* Cs3CrF6 in Fm-3m, #225: PET-OMat-S (machine-learned potential) shear modulus (VRH average) 7.55 GPa, E_Hill 20.90 GPa, elastic constant C11 64.23 GPa, elastic constant C12 12.69 GPa, elastic constant C44 2.20 GPa, highest zone-center phonon frequency of the computed cell 501.8 1/cm
* Li2PbF6 (lithium hexafluoroplumbate) in R3, #146, neutral Li interstitial, 36-atom supercell: r²SCAN+rVV10 net spin magnetic moment per cell 1 Bohr magnetons, largest on-site spin moment 0.216 Bohr magnetons
* Sr2Pd3AuGa4 in P-4m2, #115, neutral Au interstitial, relative to the pure elements, supercell of 30 atoms: DFT (r2SCAN) energy of formation 0.8 eV
* wurtz-stannite Ag2CdSiS4, substitutional Sn on the Si site, 1 out of 4: DFT (r2SCAN) ΔE_sub 1.0 eV
* ZrPdGe (010) in P2_1/m, #11, 5.9 Å thick layer: r²SCAN+SOC electron work function 4.2 eV
* Ta2VO6 in C2/m, #12, neutral vanadium vacancy, 36-atom supercell: hybrid DFT (HSE06) computed occupied-unoccupied gap 1.934 eV, largest on-site spin moment 2.427 Bohr magnetons
* PdNiCuSn in Pmmm, #47, substitutional Ag on the Pd site, doped with 25% silver: DFT (r2SCAN) length of lattice vector a 3.706 angstrom, b-axis lattice constant 3.834 angstrom, c-axis lattice parameter 4.046 angstrom, average distance from the dopant site to its 12 nearest neighbors 2.750 angstrom, ΔV/V (per-atom volumes) 1.381 %
* Zr4RhCo in I422, #97: DFT-PBEsol electronic density of states near the Fermi level (within about 0.4 eV) 1.246 states/eV per atom
* IrNi (100) in I4_1/amd, #141, 7.3 Å thick layer: DFT-PBEsol electron work function 5.4 eV
* Mo2SeTe3 in P2/m, #10: r²SCAN+rVV10 computed E_gap 0.7 eV
* RbTlI2 (11-20) in R3m, #160, 7.4 Å thick layer: hybrid DFT (HSE06) specific surface energy 0.1 J/m^2
* Pd2Sn4Sb in R-3m, #166, neutral Sn vacancy (4-fold site), relative to the pure elements, supercell of 28 atoms: PET-OMat-S (machine-learned potential) energy of formation 0.5 eV
* MgCdZn2Se4 (010) in Cm, #8, 8.2 Å thick layer: hybrid DFT (HSE06) specific surface energy 0.4 J/m^2
* Cs2LiMnH6 in P-3, #147, neutral Mn interstitial, 30-atom supercell: DFT (r2SCAN) largest host-atom relaxation distance 1.271 angstrom
* D022 NbPd3: MS-B86bl electronic density of states near the Fermi level (within about 0.4 eV) 0.479 states/eV per atom
* YScPd2 (110) in Fm-3m, #225, 7.1 Å thick layer: DFT-PBEsol electronic density of states near the Fermi level (within about 0.2 eV) 0.673 states/eV per atom
* ZrMoTiSe3Te3 in Cm, #8: r²SCAN+rVV10 average distance from Mo to its 8 nearest neighbors 2.832 angstrom, average distance from Zr to its 8 nearest neighbors 2.948 angstrom
* SnGe3Te4 in Pm, neutral Ge vacancy (site 3 of 3), 32-atom cell: r²SCAN+rVV10 mean outward relaxation of the nearest neighbours around the defect 0.009 angstrom, largest host-atom relaxation distance 0.136 angstrom
* Sr2FeReO6 (SFRO) in I4/m, #87, (100) surface, 5.5 Å thick layer: DFT (r2SCAN) largest on-site spin moment 3.205 Bohr magnetons
* Li2Nb2Se3S (11-20) in P3m1, #156, 8.6 Å thick layer: r²SCAN+D3(BJ)-ATM specific surface energy 1.5 J/m^2
* D019 MoCo3 (0001) in P6_3/mmc, #194, 6.0 Å thick layer: DFT-PBEsol mean nearest-neighbor separation 2.441 angstrom, slab thickness between the outermost nuclei 3.955 angstrom, smallest interatomic separation 2.438 angstrom
* Lu2ZrO5 (001) in Cmcm, #63, 10.7 Å thick layer: r²SCAN+D3(BJ)-ATM computed E_gap 3.6 eV
* MoP2 (molybdenum diphosphide) in Cmc2_1, #36, substitutional Ti on the Mo site, 1 out of 12: rev-vdW-DF2 (remark: doubtful: it includes the strain energy of another functional's geometry) ΔE_sub -0.6 eV
* Pd6ZnBi in P4/mmm, #123, substitutional Mg on the Bi site, 1 out of 4: DFT (r2SCAN) ΔE_sub -0.7 eV
* CsNa2TaSe3S in Cm, #8: MACE-MPA-0 (machine-learned potential) B0 18 GPa
* GdNbO4 in C2/c, (010) surface, 5.5 Å film: PBEsol+SOC VBM depth below vacuum 7.0 eV
* TiFeCo4 in F-43m, #216, substitutional Au on the Co site, 1 out of 16: DFT-PBEsol (remark: doubtful) electronic density of states near the Fermi level (within about 0.4 eV) 1.212 states/eV per atom, spin polarization P close to the Fermi level -57.35 %, net spin magnetic moment per cell 27.76 Bohr magnetons, largest on-site spin moment 2.797 Bohr magnetons
* YCo2Ga2 in I4/mmm, #139: DFT-PBEsol electronic density of states near the Fermi level (within about 0.4 eV) 0.734 states/eV per atom
* SrPb2F6 (100) in Immm, #71, 8.3 Å thick layer: DFT (r2SCAN) VBM depth below vacuum 6.5 eV
* MgIn2As2 in P6_3/mmc, #194: DFT (LDA) electronic density of states near the Fermi level (within about 0.2 eV) 0.097 states/eV per atom
* InGaP2 (11-20) in R-3m, #166, 4.0 Å thick layer: WC computed direct gap Eg,dir 0.805 eV; vs measured: bulk Ga0.5In0.5P (alloy, F-43m): band gap = 1.9 eV (298 K, direct, disordered, lattice-matched to GaAs, spectroscopic ellipsometry)
* Cd6S2Se3Te in P31m, #157: HSE12s computed E_gap 1.8 eV